r²SCAN+rVV10 run on α-cristobalite SiO2(101) with 4.9 single silanols per nm², reaction O-AlMe2* + H2 → O-AlHMe* + CH4 (co-reactant's ligand exchange; following O-H* + AlMe3 → O-AlMe2* + CH4; the grafted Al is bonded to one O and one OH of the surface), 1.63 nm² cell (remark: not checked against measurements) finished: adsorption energy prior to reaction (negative values indicate binding) = -0.06 eV, reaction energy with reactants and products at infinite separation = -0.16 eV, ΔE_rxn (separated reactants → separated products, best site found) = -0.31 eV, reaction energy from isolated reactants to adsorbed products (before desorption) = 0.34 eV